Computed values

[HISS] A15 Nb3Ga [Pm-3n]: density of states within about 0.4 eV of the Fermi level = 0.971 states/eV per atom
[WC] IrLaCa2Sr [P2/m, #10]: density of states within about 0.4 eV of the Fermi level = 0.757 states/eV per atom